r2SCAN molecular dynamics run on initially bare TiN(100), then modified (added O: 1.4 per nm²), recoil ejection of TiO from the surface, kick along the outward normal to the group TiO as a whole, which has 5 Ti-N bonds to the surface and whose Ti lies 1.66 Å below the highest atom, 0.71 nm² cell at 0 K (remark: not checked against measurements) finished: estimated final outward KE of escaped TiO following a recoil of 7.891 eV = 0.05 eV, estimated final outward KE of escaped TiO following a recoil of 8.325 eV = 0.43 eV, estimated final outward KE of escaped TiO following a recoil of 11.09 eV = 3.14 eV